r²SCAN predicts that the (010) surface of BaAg2InSn (Imm2) (9.6 Å film) has a density of states N(E) averaged over approximately E_F ± 0.2 eV of 0.464 states/eV per atom. HSE12 predicts that the (112̄0) KCd₂Zn₂As₃ surface (R3̄m) (8.4 Å thick layer) has an E_vac − E_CBM of 3.14 eV. EAM (force field) gives the (100) Zr₄CoPt surface (I422) (9.7 Å thick layer) a specific surface energy of 1.73 J/m^2. SevenNet-l3i5 (machine-learned potential) predicts that a neutral Lu antisite on the Na site (site 1 of 2) in Na₃LuCl₆ (R3̄) (30-atom supercell, referenced to the pure elements) has an E_f of 1.75 eV. GGA-PBEsol gives a neutral O vacancy defect (next to 1 Ru and 1 Ti) in Ba₂TiRuO₆ (P4/mmm) (calculated in a cell of 40 atoms) a density of states N(E) averaged over approximately E_F ± 0.4 eV of 0.388 states/eV per atom. GGA-PBEsol predicts that Te on the Sb site in KLi₂Sb (R3m) (1/8 substitution) has a computed HOMO-LUMO gap of 0.000 eV. r²SCAN predicts that the (110) Heusler TiPd₂In surface (11.2 Å thick layer) has a specific surface energy of 1.41 J/m^2. GGA-PBEsol predicts that the (110) Pb₆S₅Te surface (P2/m) (3.7 Å thick layer) has a specific surface energy of 0.50 J/m^2.